Calculated properties

an MFM capacitor at V = 0 (film: Pca21 Hf₀.₅Zr₀.₅O₂ (111), both electrodes: Ru (0001)) (6 cation planes thick, ordered alloy, hcp Ru strained to fit the film, abrupt single-domain model, polarization counted from cubic fluorite, polarized from bottom to top, with one O vacancy just above cation plane 5 from the bottom (by its place in the cubic fluorite), on a site that is threefold in the bulk, one per 45 Å², neutral cell) was studied in r2SCAN+rVV10 (remark: not checked against measurements), where its nearest Zr-to-vacancy distance (relaxed) equals 2.06 Å, its nearest O-to-vacancy distance (relaxed) equals 2.04 Å and its nearest Hf-to-vacancy distance (relaxed) equals 2.27 Å.
an MFM capacitor at V = 0 (film: Pca21 Hf₀.₅Zr₀.₅O₂ (001), both electrodes: TaN (111) with Ta termination) (8 cation planes thick, ordered alloy, rock-salt TaN strained to fit the film, abrupt single-domain model, polarization counted from cubic fluorite, polarized from bottom to top, with one O moved from the film's outermost layer into the electrode at the bottom interface, one per 79 Å², neutral cell) was studied in r2SCAN+rVV10 (remark: not checked against measurements; an electrode reconstructed; the defect is spread over several sites), where its nearest Zr-to-vacancy distance (relaxed) equals 2.59 Å, its nearest Ta-to-vacancy distance (relaxed) equals 2.14 Å, its nearest O-to-vacancy distance (relaxed) equals 2.51 Å, its nearest N-to-vacancy distance (relaxed) equals 2.72 Å, its nearest Hf-to-vacancy distance (relaxed) equals 2.32 Å and its distance from the moved O to the nearest Ta (after relaxation) equals 2.27 Å.
an MFM capacitor at V = 0 (film: Pca21 Hf₀.₅Zr₀.₅O₂ (001), both electrodes: Rh (110)) (8 cation planes thick, ordered alloy, fcc Rh strained to fit the film, abrupt single-domain model, polarization counted from cubic fluorite, polarized from bottom to top, with one O moved from the film's outermost layer into the electrode at the bottom interface, one per 79 Å², neutral cell) was studied in r2SCAN+rVV10 (remark: not checked against measurements; the moved atom left the layer that it was put in), where its nearest Zr-to-vacancy distance (relaxed) equals 2.27 Å, its nearest Rh-to-vacancy distance (relaxed) equals 2.17 Å, its nearest O-to-vacancy distance (relaxed) equals 2.46 Å, its nearest Hf-to-vacancy distance (relaxed) equals 2.39 Å, its distance from the moved O to the nearest Rh (after relaxation) equals 1.89 Å and its distance from the moved O to the nearest O (after relaxation) equals 2.63 Å.
a shorted capacitor of polar (Pca21) Hf0.5Zr0.5O2 (001) between Mo(110) electrodes (8 cation planes thick, ordered alloy, bcc Mo strained to fit the film, abrupt single-domain model, polarization counted from cubic fluorite, polarized from bottom to top, with one O vacancy between cation planes 2 and 3 from the bottom, on a site that is fourfold in the bulk, one per 79 Å², neutral cell) was studied in r2SCAN+rVV10 (remark: not checked against measurements), where its nearest Zr-to-vacancy distance (relaxed) equals 2.09 Å, its nearest O-to-vacancy distance (relaxed) equals 2.39 Å and its nearest Hf-to-vacancy distance (relaxed) equals 2.22 Å.